| crystal | system | theory | TS distance between the C and H atoms that become bonded [Å] | d(In–C) at the TS (bond cleaved) [Å] | d(P–H) at the TS (bond cleaved) [Å] | lower bound on the imaginary vibrational wavenumber of the transition state [cm-1] |
|---|---|---|---|---|---|---|
| otherwise clean mixed-dimer InP(001)-(2×4) surface | reaction CH3* + H* → CH4(g) (recombinative desorption) at the two atoms of one dimer (In-CH3 and P-H), cell cross-section 2.77 nm² parallel to the surface | r2SCAN+rVV10 | 1.57 | 2.39 | 1.67 | 1217 |